[HSE] monoclinic C12H8CuN10 in P2_1/c, #14: calculated band gap = 4.0 eV
[r2SCAN+rVV10] monoclinic ScPu2Cl6 in C2/m, #12: site moments (Sc) = 0.39 μB, site moments (Pu) = 5.22 μB
[r²SCAN] SmCoGe2 in Cmcm: states at the Fermi level per eV per atom of its element (Sm 5d) = 0.46, states at the Fermi level per eV per atom of its element (Co 3d) = 0.77, states at the Fermi level per eV per atom of its element (Ge 4s) = 0.029, states at the Fermi level per eV per atom of its element (Ge 4p) = 0.20
[r²SCAN] orthorhombic LaMgGa3 in Cmcm, #63: calculated band gap = 0.0 eV
[r2SCAN+rVV10] triclinic C20H18Cl4N8Pd2 in P-1, #2: volume = 11 Å³ per atom
[r2SCAN shifted to the HSE06 gap] hexagonal RbNiH3 in P6_3/mmc, #194: calculated onset above band gap = 0.00 eV, onset of direct absorption at 10 per μm = 2.99 eV, direct absorption at 589 nm = 0.00 per μm, efficiency of an ideal solar cell 0.5 μm thick by direct absorption = 5.5 %
[r²SCAN] orthorhombic InAlN2 in Pmc2_1, #26: field gradient Vzz (In) = -5.39 ×10²¹ V/m², field gradient's asymmetry (In) = 0.73, quadrupole coupling size (In) = 101 MHz, highest NQR line (In) = 16.0 MHz, field gradient Vzz (Al) = 0.84 ×10²¹ V/m², field gradient's asymmetry (Al) = 0.80
[r²SCAN] tetragonal K3PtH5 in P4/mbm, #127: cohesive energy with spin-orbit coupling = 2.59 eV/atom
[r2SCAN shifted to the HSE06 gap] tetragonal RbBaPaO4 in I4mm, #107: refractive index at long wavelengths = 1.85, electronic permittivity = 3.43, refractive index at 589 nm = 1.88, birefringence at long wavelengths = 0.072, birefringence at 589 nm = 0.075, Abbe number = 43
[r²SCAN] triclinic barium diphosphate (Ba2P2O7) in P1, #1: bulk modulus = 61 GPa
[r²SCAN] trolleite (Al4(PO4)3(OH)3): mean Bader charge (Al) = 2.62 e, mean Bader charge (H) = 0.62 e, mean Bader charge (P) = 3.94 e, mean Bader charge (O) = -1.61 e
[r²SCAN] trigonal Sc3NbSn2C2 in P3m1, #156: elastic constant (C11) = 217 GPa, elastic constant (C12) = 71.1 GPa, elastic constant (C13) = 60.0 GPa, elastic constant (C33) = 220 GPa, elastic constant (C44) = 71.4 GPa, elastic constant (C14) = -3.1 GPa
[r2SCAN+rVV10] Cs2BH4 in P21/m: volume = 29 Å³ per atom
[r²SCAN] hexagonal Sc6MoBi2 in P-62m, #189: elastic constant (C11) = 127 GPa, elastic constant (C12) = 47.2 GPa, elastic constant (C13) = 44.5 GPa, elastic constant (C33) = 107 GPa, elastic constant (C44) = 53.6 GPa
[HSE] monoclinic C14H18Cl2N2PdS2 in P2_1/c, #14: calculated band gap = 2.6 eV
[r2SCAN+rVV10] W3Se2S4 in P-6m2: hole mass (in the ab plane) = 0.68 m_e, hole mass (along c) = 1.6 m_e
[r2SCAN shifted to the HSE06 gap] triclinic Tl2Zn(H2P2O7)2·2H2O in P-1, #2: refractive index at long wavelengths = 1.64, electronic permittivity = 2.70, refractive index at 589 nm = 1.66, birefringence at long wavelengths = 0.032, birefringence at 589 nm = 0.032, Abbe number = 51
[r²SCAN] Ti2CoGa2 in I41/amd: electrons per atom (filled shells, Ti 3d) = 2.9, band centre from the Fermi level (filled shells, Ti 3d) = -2.09 eV, electrons per atom (filled shells, Co 3d) = 7.9, band centre from the Fermi level (filled shells, Co 3d) = -2.29 eV, electrons per atom (filled shells, Ga 4s) = 1.1, band centre from the Fermi level (filled shells, Ga 4s) = -7.29 eV
[r2SCAN+U shifted to the HSE06 gap] monoclinic Co3Pa(BO3)4 in C2, #5: refractive index at long wavelengths = 2.09, electronic permittivity = 4.38, refractive index at 589 nm = 2.36, birefringence at long wavelengths = 0.244, birefringence at 589 nm = 0.567, onset of direct absorption at 1 per μm = 2.02 eV
[r2SCAN+rVV10] orthorhombic neodymium sesquitelluride (Nd2Te3) in Pnma, #62: elastic constant (C11) = 103 GPa, elastic constant (C12) = 36.4 GPa, elastic constant (C13) = 39.9 GPa, elastic constant (C22) = 93.6 GPa, elastic constant (C23) = 37.8 GPa, elastic constant (C33) = 74.7 GPa
[r²SCAN] rhombohedral K4BiIn3O8 in R-3m, #166: mean Bader basin volume (K) = 17.8 Å³, mean Bader basin volume (Bi) = 17.7 Å³, mean Bader basin volume (In) = 12.6 Å³, mean Bader basin volume (O) = 14.7 Å³
[r2SCAN+rVV10] triclinic KH2ICl8 in P-1, #2: mean Bader basin volume (K) = 22.7 Å³, mean Bader basin volume (H) = 3.9 Å³, mean Bader basin volume (I) = 17.0 Å³, mean Bader basin volume (Cl) = 32.4 Å³
[r2SCAN+rVV10] BaPtTe in P-6m2: resistivity times mean free path along worst axis = 689 ×10⁻¹⁶ Ω m²
[r²SCAN] rhombohedral Ca3Au8Sb in R3m, #160: unscreened plasma energy of free electrons = 3.03 eV, least unscreened plasma energy over polarisations = 2.30 eV, lowest plasmon = 9.46 eV, plasmonic quality −ε1/ε2 at 633 nm = 0.44, sunlight absorbed by an opaque piece = 37 %, daylight through a 10 nm film = 29 %
[r2SCAN+rVV10] monoclinic Sr2CaPbBr8 in P2/m, #10: mean electron mass = 1.40 electron masses
[r2SCAN+U] orthorhombic BaLa2VO5 in Immm, #71: energy above hull = 24 meV/atom, density = 6.43 g/cm³
[r²SCAN] monoclinic Y4RuAl in C2/c, #15: resistivity times mean free path along worst axis = 35.1 ×10⁻¹⁶ Ω m²
[r²SCAN] orthorhombic PdAu3In in Cmcm, #63: states at the Fermi level = 0.27 per eV per atom
[r²SCAN] Pd2Au3In2 in C2/m: plasma frequency = 7.03 eV, rms Fermi velocity = 10.7 ×10⁵ m/s, resistivity times mean free path = 10.9 ×10⁻¹⁶ Ω m², lowest plasma frequency = 6.37 eV, highest plasma frequency = 7.94 eV, resistivity times mean free path along best axis = 8.70 ×10⁻¹⁶ Ω m²
[r²SCAN] orthorhombic YCr3Fe9 in Imm2, #44: magnetisation = 1.24 T, spin polarisation at Fermi level = 6 %
[r2SCAN+rVV10] monoclinic CdSeCl in P2/m, #10: calculated least direct gap = 1.83 eV
[HSE] monoclinic C10H12Ag2N2O6S8 in P2_1/c, #14: calculated band gap = 2.5 eV